δ-MoN in No. 186 by PBEsol => total magnetic moment per atom 0.00 Bohr magnetons per atom
orthorhombic EuGa<sub>2</sub>Se<sub>4</sub> in No. 70 by HSE06 => Eu spin moment 6.95 Bohr magnetons
bcc Rb by r²SCAN+rVV10 => crystal cohesive energy 0.83 eV atom⁻¹; vs experiment: cohesive energy = 0.85 eV per atom
monoclinic Ca<sub>4</sub>PrO(BO<sub>3</sub>)<sub>3</sub> in No. 8 by PBE0 => optical permittivity ε<sub>opt</sub> 2.90
cubic CoSe<sub>2</sub> in No. 205 by revTPSS => unit-cell edge length a 5.787 Å; vs experiment: a = 5.859 Å
monoclinic Ba(N<sub>3</sub>)<sub>2</sub> in No. 11 by r²SCAN+D4 => ε(0) 6.8; vs experiment: static permittivity = 7.7
2H-SnS<sub>2</sub> by PBEsol => ε(0) 14.1; vs experiment: static permittivity = 17.8 (in the basal plane, infrared reflectivity)
tetragonal Nb<sub>5</sub>Ga<sub>3</sub> in No. 140 by revTPSS => unit-cell edge length a 10.258 Å, c lattice constant 5.031 Å; vs experiment: a = 10.306, c = 5.07 Å (W5Si3 type)